Computed values

## rock-salt BaO(110) (No. 225), 6.0 Å film
PBE+D4 results
remark: doubtful: it includes the strain energy of another functional's geometry
surface energy: 1.10 J/m2

## ZrTiO4 (Pmmm)
DFT (PBE) results
volume: 11.9 Å³/atom

## C2Si (P3m1)
r2SCAN+rVV10 results
formation energy: 0.21 eV/atom

## famatinite-type Cu$_3$SbSe$_4$(100), 11.3 Å film
PET-OMat-S (machine-learned potential) results
remark: doubtful: the cell's symmetry or starting geometry may have kept it from a lower structure
surface energy: 0.67 J/m2